Calculated properties

Q: What does HSE06 (relaxed in HSE06) give for interstitial H in loosely packed, low-density amorphous InGaZnO$_4$ (5.24 g/cm³) (168-atom supercell, sample 4) (remark: a learned potential made the glass; the activation energy is too high, to judge by measurements)?
A: The effective long-range hopping barrier with the deepest site as energy zero, charge +1 is 1.34 eV.